First-principles data

F⁻-mediated splitting of SiF₃-GeH₃ (SiGe model cluster) at its Si–Ge bond under aqueous conditions, 3 further explicit waters, etchant at 1 mol/L, associative path
functional: ωB97M-V/SMD//B3LYP-D4
remark: this method missed its lab check; no saddle was found, so a constrained structure stands in for it
electronic energy of the Si–F bond-forming first transition state with respect to the separated reactants: -25.5 kJ mol⁻¹

OSG (SiCOH) with one methyl group per three Si atoms (modeled as Si₃₀C₁₀O₅₅H₃₀), one Xe atom, at one cell's lowest site, centred 2.55 Å from the nearest atom of the undisturbed glass, closest contact Xe to H 3.04 Å, at rest
functional: r2SCAN+rVV10
remark: the glass is a bond-switching model
largest harmonic wavenumber of the guest species with the host immobilized: 60 1/cm
harmonic wavenumber ν̃ of the 2nd highest guest mode in a rigid glass matrix: 40 1/cm
3rd highest harmonic frequency from the guest-only partial Hessian: 30 1/cm

LaRh₂B₂C (I4/mmm, No. 139), r2SCAN structure
functional: r2SCAN+SOC + Boltzmann transport with a constant relaxation time
remark: the same calculation in r2SCAN missed its lab check on Hall coefficients for a constant mean free path
ordinary RH (B ∥ a, B → 0, 295 K): 0.822 ×10⁻¹⁰ m³/C
initial slope dρ_H/dB of the ordinary Hall resistivity at 295 K for B ∥ c (negative if electron-like): 1.61 ×10⁻¹⁰ m³/C
ordinary RH at 295 K (low-field limit, directional average, negative if electron-like): 1.08 ×10⁻¹⁰ m³/C

amorphous Al₂O₃ with 7.2 OH per 100 Å² of surface, reaction Mo(cht)(CO)3 → Mo(cht)(CO)2* + CO (Mo(cht)(CO)3 = tricarbonyl(cycloheptatriene)molybdenum) at a full inhibitor layer of bis(dimethylamino)dimethylsilane (bound by SiMe2(NMe2)2 + H* → SiC4H12N* + C2H7N; 1.8 per nm²), less one molecule per cell,, 1.11 nm² cell
functional: ωB97M-V//r2SCAN+rVV10
remark: not checked against measurements; one patch of a glass that a learned potential made; the slab has a lower form
ΔE‡ relative to the separated reactants: 0.37 eV
surface reaction barrier starting from the adsorbed state: 1.47 eV
shift of the transition-state energy by the inhibitor, inhibited less uninhibited surface, each at its best site: 0.19 eV
adsorbed-product state energy with respect to the isolated reactants: -0.31 eV
reaction energy from the separated reactants to the separated products: -0.52 eV

In-Ga-O in the amorphous phase (In:Ga at. ratio 3:1), O atom (bonded to 4 In; 2.51 Å from the defect) at an O vacancy holding two H (charge 0; as two H on metals; the missing O was bonded to 2 In and 2 Ga; nearest metals Ga at 2.1 Å, In at 2.1 Å, Ga at 2.2 Å, In at 2.5 Å and Ga at 3.3 Å)
functional: LAK on r2SCAN geometries
remark: such values missed their lab check; a learned potential made the glass
oxygen-17 quadrupolar coupling C_Q: 1.06 MHz

surface-bound CH₂N on silicon-terminated Mo₅Si₃(110)
functional: r2SCAN+rVV10//rev-vdW-DF2
remark: the same calculation in rev-vdW-DF2 missed its lab check
ΔEf (vs. CH₄(g), NH₃(g), H₂(g)): 0.80 eV

AlN(0001) with 75% NH₂ and 25% NH₃ on the top-layer Al sites, surface N atom (bonded to 2 H and Al; accepting 3 H bonds from N, donating 2 H bonds to N; level with the surface's top heavy atom; one of 9 alike)
functional: PBEsol ΔSCF on r2SCAN+rVV10 geometries
remark: its lab check passed, but had no case like this; the slab has an unscreened polarization field; the slab's own field lowers the top's lines by roughly 0.55 eV against the substrate's
N 1s binding energy shift relative to the substrate peak: 0.72 eV

a-InGaZnO (In:Ga:Zn = 4:2:3), O atom (bonded to 2 In, 1 Ga and 1 Zn; 2.47 Å from the defect) at an O vacancy holding one H (charge +1; as H on metal; the missing O was bonded to 2 In and 2 Zn; nearest metals Zn at 1.8 Å, Zn at 1.9 Å, In at 2.0 Å, In at 2.6 Å and In at 3.7 Å)
functional: r²SCAN
remark: such values missed their lab check; a learned potential made the glass
oxygen-17 quadrupolar coupling C_Q: -2.04 MHz
asymmetry parameter of the nuclear quadrupole interaction: 0.44